## monoclinic HfO2 (space group P21/c), Ca on Hf's site next to interstitial Cu, charge 0, spin 1/2, about C1 symmetry, nucleus: Hf with 7 O at 2.05 to 2.22 Å and 1 Cu at 2.58 Å, 2.58 Å from the atom with the most spin
PBEsol on HSE06 geometries results
remark: hardly checked against measurements for such a metal; the isotropic part lacks core polarization
A_iso(¹⁷⁷Hf): -5.27 MHz
dipolar ¹⁷⁷Hf hyperfine coupling constant T (A∥ = a_iso + 2T): -0.23 MHz

## ordered Hf0.5Zr0.5O2 (space group #7), nitrogen atom occupying an oxygen lattice site paired with a gallium atom occupying a hafnium lattice site, polar orthorhombic phase, Hf and Zr in alternate (001) planes, charge +3, spin 1/2, on the O site with 1 Hf and 2 Zr at a mean 2.11 Å, about C1 symmetry, nucleus: Hf with 7 O at 2.09 to 2.27 Å, 2.98 Å from the atom with the most spin
r2SCAN on HSE06 geometries results
remark: the isotropic part lacks core polarization
A_iso(¹⁷⁷Hf): 22.1 MHz
dipolar ¹⁷⁷Hf hyperfine coupling constant T (A∥ = a_iso + 2T): 1.89 MHz